DFT results

Crystal; Case; Functional; Remark; BE(Ru 3d5/2) relative to the Fermi edge with single-line experimental calibration [eV]; Ru 3d5/2 core-level shift with respect to the substrate line [eV]
bare Ru(0001) surface; "surface Ru atom (bonded to H and 9 Ru, and to C of the adsorbate; level with the adsorbate-free surface's top heavy atom) beside intact adsorbed Mo(NtBu)2(NMe2)2, adsorbed at a surface density of 0.63 × 10¹⁴ per cm²"; RPBE ΔSCF on r2SCAN+rVV10 geometries; "its lab check passed, but had no case like this; partly dissociated, with a bond stretched by over 18%"; 279.67; -0.32